Computed values

CH$_{2}$CH$_{2}$OH on F/Rh(111) at an F precoverage of 9.9 atoms/nm², 1.01 nm² cell / rev-vdW-DF2 / smallest bond length between C of the adsorbate and Rh of the surface: 2.12 Å / smallest bond length between O of the adsorbate and Rh of the surface: 2.07 Å / maximum C-H bond length within the adsorbate: 1.11 Å / intra-adsorbate C–C bond length: 1.50 Å / length of the C–O bond in the adsorbed state: 1.45 Å / length of the O–H bond in the adsorbed state: 1.02 Å